According to PBEsol on r2SCAN geometries, one impact of a neutral 50 eV Ar atom on rearranged form of amorphous Si3N4 with F and NH (incident at 75° from the normal, on a line that passes 1.95 Å from F 0.4 Å below the top and 1.99 Å from H 0.7 Å above the top, slab at 0 K, at the moment of the greatest force on the projectile) (remark: not checked against measurements; one trajectory, not a mean; a learned potential made the glass) has a potential energy (relative to the slab at rest and the projectile far away) of 6.80 eV. At the RPBE on r2SCAN geometries level, one impact of a neutral 75 eV Ar atom on p(2×2)-reconstructed clean Si(100) with buckled dimers (incident along the surface normal, impact point 0.1 Å from the centre of the widest gap among the topmost atoms, path 2.00 Å from Si at 1.4 Å below the top and 0.10 Å from Si at 2.7 Å below the top, substrate at 0 K, snapshot at maximum force on the projectile) (remark: not checked against measurements; one trajectory, not a mean) shows a potential energy (relative to the slab at rest and the projectile far away) of 34.60 eV.